DFT results

DFT (r2SCAN) gives CuScTiS4 (Imma) a permittivity at 633 nm (ε1) of 7.4 and a permittivity at 633 nm (ε2) of 12.